Calculated properties

Compound	Case	Method	Maximum Ru–C bond distance in the adsorbate [Å]
Ru(acac)2(CO)2 adsorbed on Ru(0001) precovered with 1.9 acac per nm²	1.59 nm² cell, acac: acetylacetonate	rev-vdW-DF2	2.13